- Nb$_7$MoN$_8$ (Pmm2), neutral vacancy on the Nb sublattice (site 5 of 5), 32-atom cell, from the pure elements: PET-MAD-S 1.6 (machine-learned potential) ΔE$_f$ 1.89 eV
- ordered In$_{0.25}$Ga$_{0.5}$Al$_{0.25}$Sb (Pmm2), neutral Ga-on-Sb antisite (next to 2 Al and 2 Ga), under -1.6% of biaxial strain in the (001) plane ({001} on the underlying tetragonal axes), 32-atom cell, from the pure elements: GGA-PBEsol ΔE$_f$ 1.36 eV
- Ge$_5$Si$_9$ (C2), neutral vacancy on the Ge sublattice (site 2 of 3), 28-atom cell, Si-rich: WC (remark: doubtful: it includes the strain energy of another functional's geometry) ΔE$_f$ 3.58 eV
- LaOs4As12 (Im-3), neutral Os vacancy, 34-atom cell, from the pure elements: optB88-vdW (remark: doubtful: it includes the strain energy of another functional's geometry) ΔE$_f$ 1.94 eV
- Li$_3$SbTe$_4$ (P$\bar{4}$3m), neutral Te-on-Sb antisite, 32-atom cell, from the pure elements: PET-OMat-S (machine-learned potential) ΔE$_f$ 1.11 eV
- ceria (CeO$_2$) (Fm$\bar{3}$m), neutral vacancy on the Ce sublattice, 24-atom cell, Ce-rich: PET-OMat-S (machine-learned potential) ΔE$_f$ 16.46 eV
- TiHf$_2$C$_2$N (I4mm), neutral vacancy on the C sublattice (next to 5 Hf and 1 Ti), 30-atom cell, from the pure elements: RPBE (remark: doubtful: it includes the strain energy of another functional's geometry) ΔE$_f$ 1.24 eV
- GeSi$_{11}$ (P3m1), neutral native Ge interstitial, 48-atom cell, Si-rich: GGA-PBEsol (remark: doubtful) ΔE$_f$ 2.15 eV
- AlBAs$_2$ (I2$_1$2$_1$2$_1$), neutral vacancy on the Al sublattice (site 2 of 2), 32-atom cell, from the pure elements: GGA-PBEsol ΔE$_f$ 2.22 eV
- ScAl$_3$O$_6$ (P$\bar{3}$m1), neutral Al-on-Sc antisite, 40-atom cell, from the pure elements: PET-OMat-S+D3(BJ) (machine-learned potential) ΔE$_f$ 1.44 eV
- Ga$_2$BP$_3$ (Cc), neutral native B interstitial, 36-atom cell, from the pure elements: r²SCAN (remark: doubtful) ΔE$_f$ 3.28 eV
- ZrTa$_5$C$_6$ (P$\bar{3}$m1), neutral vacancy on the Ta sublattice (site 2 of 3), 36-atom cell, from the pure elements: PET-OMAD-S (machine-learned potential) ΔE$_f$ 4.73 eV